Calculated properties

We ran r2SCAN meta-GGA on C-doped InAlP₂ (P-4m2, 1.4×10²¹ cm⁻³, 12.5% of In sites substituted) (ordered alloy host, neutral dopants in a periodic supercell, lattice fixed at undoped r2SCAN values, Cs site, without spin-orbit coupling) (remark: not checked against measurements; another form is close in energy, and other methods may prefer it) and found that its energy of the conduction valley at 0.21 along Γ→Z above the CBM, undoped host is 0.134 eV, its change on doping in the energy of the conduction valley at 0.21 of the way from Γ to Z relative to the band edge is 0.002 eV and its R electron valley energy relative to the conduction band bottom in the undoped host is 0.267 eV.